Relaxed structures from a DFT study of interstitial F at the Ga core of the 90° Shockley partial in GaSb (F-43m)

They can include metastable forms and reference structures, such as a clean host or a free molecule. Learned potentials proposed many of the starting structures, and made any amorphous part.

The defect in the dipole's cell (FGa288Sb288, net moment 1 μB), relaxed in r2SCAN:
577
Lattice="21.2393 -21.3152 0.0118 23.7565 21.3152 -0.032 0 0 17.3492" pbc="T T T"
Sb 22.115 -18.204 0.023
Ga 24.586 -17.302 0.02
Sb 16.97 -14.638 0.015
Sb 24.483 -14.647 0.011
Ga 19.478 -13.75 0.016
Ga 26.945 -13.706 0.012
Sb 11.879 -11.096 0.022
Sb 19.441 -11.087 0.013
Sb 26.918 -11.068 0.001
Ga 21.95 -10.205 0.008
Sb 21.983 -7.545 0.009
Ga 24.49 -6.654 0.002
Ga 31.92 -6.699 0.008
Ga 9.301 -6.634 0.017
Ga 16.983 -6.649 0.005
Sb 31.967 -4.051 0
Sb 9.212 -3.967 0.018
Sb 17.11 -3.988 0.002
Sb 24.611 -3.995 0.001
Ga 4.144 -3.108 0.023
Ga 19.661 -3.107 0.005
Sb 20.028 -0.461 0.013
Ga 22.538 0.461 -0.01
Sb 22.863 3.107 0
Sb 38.348 3.059 0.009
Sb 15.535 3.243 0.018
Ga 33.081 3.902 0.049
Ga 25.389 4.011 -0.004
Ga 40.842 4.016 -0.003
Ga 18.015 4.062 0.011
Sb 33.099 6.598 0.013
Sb 18.074 6.694 0.007
Sb 25.504 6.668 -0.002
Ga 28.028 7.544 0
Ga 35.626 7.522 -0.006
Ga 20.558 7.572 -0.001
Sb 20.575 10.218 0.001
Sb 28.064 10.209 -0.002
Ga 15.615 11.055 0.02
Ga 23.064 11.108 -0.006
Ga 30.581 11.092 0.008
Sb 23.022 13.762 -0.006
Sb 30.552 13.762 -0.006
Ga 18.054 14.584 -0.016
Ga 25.514 14.651 -0.009
Sb 25.407 17.307 -0.013
Ga 20.401 18.186 -0.013
Sb 3.764 -0.452 0.12
Ga 1.235 0.456 0.06
Ga 8.608 0.489 0.054
Sb 15.584 13.687 0.053
Ga 34.47 -3.263 0.155
Ga 14.956 0.687 0.363
Sb 34.992 -0.682 0.633
Ga 12.688 0.663 1.423
Sb 37.603 -0.652 1.932
Sb 13.243 -3.876 2.026
Sb 30.627 -11.09 2.147
Ga 13.176 -6.564 2.106
Ga 15.87 -3.046 2.15
Sb 31.093 -0.494 2.098
Ga 26.287 0.457 2.095
Sb 11.891 3.156 2.059
Ga 7.026 4.064 2.134
Ga 14.301 4.158 2.147
Ga 9.416 7.603 2.109
Sb 18.381 -18.194 2.188
Ga 20.868 -17.292 2.19
Sb 20.746 -14.64 2.181
Sb 28.19 -14.614 2.155
Ga 15.652 -13.798 2.184
Ga 23.237 -13.753 2.177
Sb 15.649 -11.109 2.176
Sb 23.198 -11.098 2.172
Ga 33.128 -10.281 2.159
Ga 10.622 -10.167 2.194
Ga 18.172 -10.21 2.184
Ga 25.686 -10.198 2.173
Sb 33.113 -7.658 2.159
Sb 10.634 -7.468 2.182
Sb 18.211 -7.536 2.191
Sb 25.713 -7.548 2.169
Ga 20.739 -6.658 2.18
Ga 28.209 -6.673 2.156
Sb 5.457 -3.968 2.198
Sb 20.867 -3.996 2.187
Sb 28.304 -4.018 2.155
Ga 38.001 -3.264 2.163
Ga 30.799 -3.152 2.171
Ga 23.394 -3.093 2.167
Ga 7.964 -3.019 2.227
Sb 23.736 -0.444 2.156
Ga 5.093 0.464 2.248
Ga 18.919 0.452 2.208
Ga 42.499 0.469 2.16
Sb 4.595 3.104 2.172
Sb 19.162 3.106 2.181
Sb 26.644 3.104 2.151
Ga 36.93 3.854 2.166
Ga 21.658 4.007 2.173
Ga 29.216 3.959 2.156
Sb 29.299 6.636 2.159
Sb 36.882 6.566 2.156
Sb 21.768 6.663 2.169
Sb 14.36 6.765 2.176
Ga 31.843 7.501 2.196
Ga 16.856 7.568 2.176
Ga 24.268 7.563 2.167
Sb 16.857 10.198 2.185
Sb 24.306 10.222 2.167
Sb 31.868 10.197 2.174
Ga 19.333 11.096 2.171
Ga 26.812 11.114 2.165
Sb 19.286 13.74 2.17
Sb 26.787 13.778 2.163
Ga 21.761 14.638 2.162
Ga 29.295 14.68 2.168
Sb 21.646 17.29 2.155
Ga 24.114 18.194 2.151
Sb 23.764 20.853 2.168
Ga 35.589 -6.815 2.262
Sb 35.56 -4.189 2.344
Sb 16.427 -0.43 2.252
Sb 34.285 3.003 2.271
Sb 7.693 -0.348 2.388
Ga 33.552 0.428 2.541
Sb 12.703 -0.39 3.924
Ga 12.082 -2.983 4.239
Ga 29.891 0.43 4.249
Ga 38.626 0.44 4.239
Ga 10.675 4.122 4.244
Sb 16.962 -14.655 4.347
Sb 24.476 -14.654 4.344
Ga 19.472 -13.762 4.346
Ga 26.953 -13.762 4.337
Sb 19.442 -11.101 4.345
Sb 26.903 -11.118 4.335
Ga 14.392 -10.165 4.336
Ga 21.95 -10.215 4.34
Ga 29.384 -10.248 4.322
Sb 21.987 -7.557 4.34
Sb 29.378 -7.619 4.328
Sb 14.412 -7.471 4.313
Ga 31.878 -6.846 4.327
Ga 24.488 -6.655 4.334
Sb 31.878 -4.232 4.317
Sb 24.608 -4.001 4.329
Ga 4.107 -3.114 4.349
Ga 27.114 -3.11 4.321
Sb 3.752 -0.454 4.342
Sb 27.396 -0.458 4.301
Sb 41.204 -0.467 4.258
Ga 1.235 0.458 4.335
Sb 15.449 3.103 4.288
Sb 22.878 3.106 4.336
Sb 38.308 3.09 4.324
Sb 8.212 3.231 4.327
Ga 17.935 3.99 4.341
Ga 25.406 4.005 4.324
Ga 40.829 4 4.314
Sb 18.042 6.643 4.343
Sb 10.66 6.745 4.258
Sb 25.521 6.669 4.327
Ga 20.53 7.54 4.336
Ga 35.628 7.502 4.336
Ga 13.133 7.608 4.34
Ga 28.045 7.557 4.324
Sb 13.12 10.226 4.339
Sb 20.559 10.192 4.335
Sb 28.09 10.231 4.326
Ga 23.047 11.095 4.335
Ga 30.613 11.138 4.334
Sb 23.007 13.751 4.332
Sb 30.62 13.829 4.327
Ga 18.047 14.606 4.347
Ga 25.497 14.642 4.327
Sb 25.38 17.298 4.321
Ga 20.395 18.199 4.319
Sb 22.121 -18.203 4.355
Ga 24.595 -17.302 4.352
Sb 11.881 -11.112 4.355
Ga 16.958 -6.611 4.357
Ga 9.386 -6.503 4.357
Sb 39.198 -4.064 4.368
Sb 17.051 -3.937 4.371
Sb 9.413 -3.789 4.356
Ga 19.626 -3.085 4.353
Sb 19.998 -0.439 4.428
Ga 15.187 0.431 4.411
Ga 22.547 0.456 4.361
Sb 30.44 3.053 4.352
Ga 33.058 3.895 4.447
Sb 33.091 6.591 4.394
Ga 15.622 11.036 4.362
Sb 15.599 13.659 4.397
Ga 34.293 -3.294 4.505
Ga 8.81 0.665 4.668
Sb 33.801 -0.699 4.972
Ga 11.08 0.654 5.712
Sb 31.177 -0.677 6.269
Ga 42.444 0.449 6.444
Sb 11.827 3.143 6.384
Ga 9.425 7.579 6.444
Sb 18.346 -18.207 6.521
Ga 20.841 -17.309 6.517
Sb 20.729 -14.652 6.519
Sb 28.185 -14.609 6.519
Ga 23.223 -13.766 6.512
Ga 15.699 -13.749 6.517
Sb 15.672 -11.077 6.5
Sb 23.183 -11.111 6.513
Sb 30.629 -11.104 6.487
Ga 33.116 -10.251 6.519
Ga 10.624 -10.176 6.523
Ga 18.192 -10.2 6.512
Ga 25.671 -10.216 6.499
Sb 25.692 -7.569 6.504
Sb 33.103 -7.629 6.524
Sb 10.634 -7.478 6.52
Sb 18.23 -7.537 6.506
Ga 20.754 -6.659 6.508
Ga 28.187 -6.713 6.5
Ga 13.168 -6.558 6.501
Sb 28.248 -4.069 6.497
Sb 5.423 -4.008 6.504
Sb 20.882 -4.002 6.504
Sb 13.219 -3.865 6.494
Ga 30.737 -3.273 6.466
Ga 37.941 -3.151 6.517
Ga 7.914 -3.051 6.496
Ga 23.409 -3.099 6.502
Sb 23.763 -0.453 6.512
Sb 37.635 -0.491 6.48
Ga 4.85 0.457 6.544
Ga 26.27 0.473 6.489
Sb 4.589 3.117 6.51
Sb 19.137 3.094 6.511
Sb 26.626 3.117 6.501
Ga 14.313 4.01 6.47
Ga 21.647 3.991 6.5
Ga 29.178 3.999 6.492
Ga 37.034 3.981 6.534
Ga 7.032 4.074 6.514
Sb 14.335 6.657 6.487
Sb 21.762 6.652 6.503
Sb 29.285 6.664 6.501
Sb 36.947 6.651 6.505
Ga 16.822 7.531 6.511
Ga 24.266 7.546 6.496
Ga 31.823 7.537 6.535
Sb 16.843 10.17 6.529
Sb 24.301 10.206 6.498
Sb 31.861 10.219 6.511
Ga 19.322 11.07 6.504
Ga 26.807 11.092 6.495
Sb 19.286 13.716 6.506
Sb 26.772 13.754 6.491
Ga 21.752 14.645 6.497
Ga 29.277 14.647 6.488
Sb 21.641 17.301 6.494
Ga 24.111 18.204 6.487
Sb 23.757 20.863 6.455
Ga 35.591 -6.8 6.567
Sb 35.551 -4.177 6.623
Ga 15.816 -3.008 6.563
Sb 7.331 -0.432 6.565
Ga 18.697 0.453 6.59
Sb 34.51 3.065 6.609
Sb 16.097 -0.351 6.753
Ga 35.168 0.48 6.879
Sb 11.073 -0.41 8.228
Ga 30.131 0.442 8.536
Sb 14.446 -7.52 8.645
Ga 11.706 -3.01 8.56
Sb 27.547 -0.459 8.597
Sb 30.476 3.085 8.633
Ga 10.686 4.098 8.561
Sb 10.651 6.72 8.612
Sb 22.103 -18.208 8.686
Ga 24.573 -17.304 8.677
Sb 24.474 -14.651 8.68
Sb 16.967 -14.645 8.691
Ga 19.474 -13.753 8.692
Ga 26.936 -13.714 8.666
Sb 11.881 -11.102 8.697
Sb 19.44 -11.09 8.688
Sb 26.907 -11.078 8.672
Ga 14.404 -10.199 8.673
Ga 21.948 -10.207 8.683
Ga 29.402 -10.228 8.658
Sb 29.409 -7.588 8.67
Sb 21.982 -7.547 8.684
Ga 16.985 -6.651 8.679
Ga 24.488 -6.655 8.677
Ga 31.895 -6.731 8.687
Ga 9.3 -6.633 8.686
Sb 31.925 -4.095 8.675
Sb 39.183 -4.073 8.67
Sb 9.208 -3.968 8.677
Sb 17.111 -3.99 8.673
Sb 24.61 -3.995 8.677
Ga 4.13 -3.118 8.683
Ga 19.663 -3.108 8.678
Ga 27.122 -3.1 8.667
Sb 3.704 -0.466 8.717
Sb 20.04 -0.463 8.673
Sb 41.338 -0.467 8.656
Ga 1.181 0.447 8.688
Ga 38.826 0.394 8.665
Ga 8.595 0.458 8.686
Ga 22.548 0.459 8.658
Sb 38.339 3.045 8.687
Sb 8.266 3.126 8.655
Sb 22.865 3.106 8.673
Sb 15.53 3.235 8.679
Ga 33.079 3.901 8.732
Ga 25.39 4.008 8.67
Ga 40.828 4.007 8.674
Ga 18.009 4.06 8.678
Sb 33.099 6.597 8.692
Sb 18.07 6.691 8.681
Sb 25.506 6.665 8.671
Ga 28.028 7.542 8.674
Ga 35.63 7.514 8.675
Ga 13.137 7.561 8.65
Ga 20.554 7.569 8.672
Sb 13.125 10.186 8.656
Sb 20.571 10.214 8.675
Sb 28.063 10.206 8.671
Ga 15.609 11.054 8.695
Ga 23.059 11.106 8.666
Ga 30.581 11.089 8.683
Sb 15.577 13.687 8.732
Sb 23.014 13.76 8.663
Sb 30.551 13.759 8.667
Ga 18.04 14.602 8.665
Ga 25.505 14.647 8.66
Sb 25.394 17.303 8.654
Ga 20.385 18.189 8.663
Ga 34.405 -3.276 8.815
Ga 14.976 0.674 9.024
Sb 34.874 -0.714 9.223
Ga 12.684 0.674 10.019
Sb 13.231 -3.864 10.678
Sb 37.506 -0.573 10.735
Sb 11.905 3.154 10.685
Sb 28.175 -14.603 10.818
Ga 23.234 -13.756 10.848
Sb 23.195 -11.101 10.847
Sb 30.629 -11.109 10.824
Ga 33.126 -10.284 10.833
Ga 25.682 -10.202 10.846
Sb 33.113 -7.661 10.835
Sb 25.709 -7.552 10.845
Ga 28.204 -6.677 10.836
Ga 13.174 -6.556 10.774
Sb 28.298 -4.023 10.836
Ga 30.792 -3.159 10.849
Ga 37.993 -3.168 10.846
Ga 23.395 -3.092 10.844
Ga 15.869 -3.049 10.82
Sb 31.081 -0.502 10.792
Sb 23.734 -0.444 10.832
Ga 26.286 0.457 10.773
Ga 42.51 0.459 10.829
Sb 4.571 3.105 10.834
Sb 19.163 3.11 10.849
Sb 26.644 3.104 10.827
Ga 21.659 4.007 10.845
Ga 29.215 3.962 10.832
Ga 6.996 4.081 10.77
Ga 14.314 4.155 10.816
Sb 29.3 6.638 10.835
Sb 36.885 6.556 10.837
Sb 21.769 6.66 10.84
Sb 14.358 6.762 10.846
Ga 9.417 7.578 10.781
Ga 24.267 7.56 10.839
Sb 24.302 10.217 10.838
Sb 31.868 10.195 10.85
Ga 19.33 11.097 10.843
Ga 26.806 11.105 10.837
Sb 19.284 13.742 10.84
Sb 26.774 13.766 10.833
Ga 21.759 14.638 10.834
Ga 29.28 14.658 10.837
Sb 21.645 17.287 10.825
Ga 24.111 18.192 10.821
Sb 23.772 20.85 10.831
Sb 18.376 -18.202 10.862
Ga 20.86 -17.298 10.859
Sb 20.745 -14.644 10.855
Ga 15.653 -13.801 10.861
Sb 15.65 -11.111 10.851
Ga 10.622 -10.169 10.868
Ga 18.172 -10.21 10.859
Sb 10.633 -7.468 10.851
Sb 18.211 -7.536 10.866
Ga 35.583 -6.79 10.933
Ga 20.739 -6.658 10.856
Sb 5.427 -3.996 10.866
Sb 20.868 -3.995 10.862
Ga 7.936 -3.082 10.886
Sb 7.501 -0.428 10.903
Sb 16.467 -0.438 10.899
Ga 4.955 0.45 10.859
Ga 18.948 0.455 10.87
Sb 34.297 2.987 10.943
Ga 36.946 3.841 10.855
Ga 31.845 7.498 10.874
Ga 16.854 7.569 10.851
Sb 16.855 10.199 10.859
Sb 35.566 -4.164 10.997
Ga 33.549 0.413 11.197
Sb 12.798 -0.421 12.556
Ga 12.093 -2.994 12.913
Ga 29.877 0.437 12.926
Ga 38.773 0.443 12.877
Ga 10.705 4.046 12.882
Sb 10.652 6.692 12.934
Sb 22.114 -18.206 13.029
Ga 24.585 -17.303 13.024
Sb 16.973 -14.65 13.023
Sb 24.473 -14.654 13.019
Ga 19.479 -13.759 13.022
Ga 26.947 -13.758 13.008
Sb 11.881 -11.111 13.029
Sb 19.446 -11.099 13.02
Sb 26.903 -11.115 13.01
Ga 29.388 -10.253 12.994
Ga 14.392 -10.164 13.007
Ga 21.952 -10.213 13.017
Sb 21.987 -7.556 13.017
Sb 29.382 -7.622 13.002
Sb 14.411 -7.468 12.982
Ga 31.88 -6.842 13.001
Ga 24.488 -6.656 13.012
Ga 16.957 -6.609 13.032
Ga 9.382 -6.505 13.026
Sb 31.887 -4.228 12.993
Sb 39.209 -4.054 13.017
Sb 24.608 -4.001 13.008
Sb 17.051 -3.936 13.043
Sb 9.413 -3.785 13.019
Ga 4.102 -3.126 13.025
Ga 19.626 -3.083 13.026
Ga 27.113 -3.11 13.001
Sb 3.738 -0.464 13.023
Sb 27.387 -0.457 12.984
Sb 41.316 -0.467 12.983
Ga 1.231 0.455 13.011
Ga 22.544 0.457 13.037
Sb 15.459 3.103 12.961
Sb 22.876 3.107 13.01
Sb 30.441 3.055 13.026
Sb 38.333 3.083 13.015
Sb 8.178 3.315 12.992
Ga 17.944 3.993 13.014
Ga 25.404 4.006 12.998
Ga 40.838 4.005 12.993
Sb 18.046 6.645 13.015
Sb 25.519 6.67 13.001
Ga 20.534 7.54 13.008
Ga 35.63 7.501 13.01
Ga 13.122 7.592 13.011
Ga 28.044 7.558 12.998
Sb 13.114 10.215 13.013
Sb 20.561 10.191 13.006
Sb 28.088 10.232 13
Ga 15.616 11.039 13.034
Ga 23.047 11.093 13.007
Ga 30.612 11.137 13.008
Sb 23.006 13.748 13.004
Sb 30.615 13.828 12.999
Ga 18.048 14.615 13.015
Ga 25.495 14.637 13
Sb 25.375 17.292 12.994
Ga 20.415 18.196 12.997
Sb 19.996 -0.437 13.104
Ga 15.267 0.423 13.062
Ga 33.068 3.879 13.118
Sb 33.096 6.58 13.071
Sb 15.598 13.667 13.063
Ga 34.306 -3.293 13.168
Ga 8.177 0.711 13.177
F 10.013 0.445 13.613
Sb 33.85 -0.696 13.659
Ga 11.67 0.649 14.663
Sb 31.197 -0.659 14.928
Ga 30.754 -3.253 15.139
Sb 37.717 -0.487 15.097
Ga 42.545 0.461 15.137
Sb 11.87 3.241 15.093
Ga 9.43 7.567 15.118
Sb 18.362 -18.205 15.201
Ga 20.852 -17.305 15.2
Sb 20.738 -14.649 15.196
Sb 28.178 -14.589 15.2
Ga 23.23 -13.763 15.192
Ga 15.702 -13.746 15.188
Sb 15.673 -11.074 15.173
Sb 23.188 -11.108 15.189
Sb 30.635 -11.109 15.157
Ga 10.622 -10.173 15.195
Ga 18.193 -10.198 15.186
Ga 25.677 -10.213 15.177
Ga 33.12 -10.246 15.192
Sb 25.698 -7.565 15.181
Sb 33.112 -7.622 15.196
Sb 10.631 -7.474 15.194
Sb 18.229 -7.535 15.181
Ga 35.6 -6.792 15.24
Ga 20.752 -6.657 15.183
Ga 28.193 -6.705 15.172
Ga 13.169 -6.567 15.175
Sb 28.264 -4.062 15.173
Sb 5.42 -4.013 15.183
Sb 20.88 -4 15.179
Sb 13.229 -3.873 15.168
Ga 37.971 -3.152 15.174
Ga 7.924 -3.087 15.168
Ga 23.406 -3.099 15.178
Ga 15.824 -3.004 15.238
Sb 23.753 -0.451 15.192
Ga 4.812 0.449 15.246
Ga 26.257 0.477 15.167
Sb 4.577 3.114 15.187
Sb 19.138 3.097 15.189
Sb 26.624 3.12 15.176
Ga 21.648 3.993 15.176
Ga 29.178 4.002 15.165
Ga 37.046 3.988 15.199
Ga 7.007 4.099 15.213
Ga 14.368 4.052 15.151
Sb 14.354 6.687 15.161
Sb 21.762 6.653 15.177
Sb 29.284 6.666 15.176
Sb 36.949 6.657 15.181
Ga 16.84 7.548 15.184
Ga 24.266 7.547 15.171
Ga 31.823 7.536 15.205
Sb 16.85 10.184 15.2
Sb 24.301 10.206 15.173
Sb 31.86 10.22 15.185
Ga 19.332 11.075 15.175
Ga 26.807 11.092 15.17
Sb 19.296 13.718 15.169
Sb 26.77 13.753 15.167
Ga 21.764 14.642 15.175
Ga 29.276 14.642 15.164
Sb 21.658 17.296 15.17
Ga 24.127 18.202 15.17
Sb 23.833 20.866 15.171
Sb 35.574 -4.164 15.29
Sb 7.293 -0.467 15.329
Ga 18.701 0.456 15.273
Sb 34.528 3.051 15.289
Sb 16.1 -0.346 15.437
Ga 35.275 0.477 15.551
Sb 11.088 -0.454 17.015
Ga 30.129 0.442 17.194
Ga 38.9 0.428 17.247
Ga 14.404 -10.199 17.347
Ga 29.413 -10.21 17.326
Sb 29.429 -7.566 17.339
Sb 14.446 -7.521 17.321
Sb 39.205 -4.093 17.324
Ga 11.73 -3.062 17.253
Ga 27.122 -3.097 17.336
Sb 27.543 -0.457 17.266
Sb 41.39 -0.464 17.317
Sb 8.274 3.147 17.331
Sb 30.477 3.085 17.303
Ga 10.695 4.117 17.292
Sb 10.656 6.736 17.295
Ga 13.145 7.569 17.33
Sb 13.129 10.192 17.331
